We ran RPBE//r²SCAN+rVV10 on the etch reaction HfF4(s) + 2 CO(g) → HfF4(CO)2(g) of bulk HfF4 crystal (C2/c) (remark: only r2SCAN+rVV10 has a lab check's verdict) and found that its overall reaction energy, normalised to the number of atoms removed is 0.33 eV.
When the reaction Sn* + 4 F* + Sn(acac)2(g) → Sn vacancy + SnF3(acac)(g) + SnF(acac)(g) at a top Sn atom (originally bonded to 6 F) on SnF4(001) facet (A = 1.65 nm² per surface cell) is calculated with ωB97M-V//r²SCAN+rVV10 (remark: r2SCAN+rVV10 missed its lab check on which materials etch), the overall reaction energy, normalised to the number of atoms removed is 3.63 eV.
When the etch reaction AlF3(s) + 2 HI(g) → AlFI2(g) + 2 HF(g) of bulk AlF3 crystal (R-3c) is calculated with r²SCAN+rVV10, the overall reaction energy, normalised to the number of atoms removed is 4.07 eV.
We ran RPBE//r²SCAN+rVV10 on the etch reaction InF3(s) + 2 HI(g) → InFI2(g) + 2 HF(g) of bulk InF3 crystal (R-3c) (remark: only r2SCAN+rVV10 has a lab check's verdict) and found that its overall reaction energy, normalised to the number of atoms removed is 0.08 eV.